DFT results

crystal	case	theory	remark	result
pre-reactive complex for gas-phase ligand exchange between AlH2Cl and BH3 to form AlH3 and BH2Cl	multiplicity: singlet	ωB97X-D3(BJ)	-	aluminum–chlorine distance for the bond that the reaction cleaves 2.09 angstrom; Al-Cl Mayer bond order (bond broken by the reaction) 1.21; boron–hydrogen distance for the bond that the reaction cleaves 1.29 angstrom; B-H Mayer bond order (bond broken by the reaction) 0.52; Al–H separation for the bond created by the reaction 1.75 angstrom; Mayer bond index of the Al-H bond that the reaction creates 0.44
pristine C54 TiSi2(001)	surface Ti atom (bonded to H and 7 Si, and to B of the adsorbate; level with the adsorbate-free surface's top heavy atom) beside intact adsorbed BH3, at a coverage of 0.64/nm²	r2SCAN on r2SCAN+rVV10 geometries	the thin slab distorts; the surface is metastable, as it has a lower form; a bond of the surface opens	ground-state QTAIM charge of Ti 1.26 e; final-state Bader charge of Ti, including the core-hole charge 0.87 e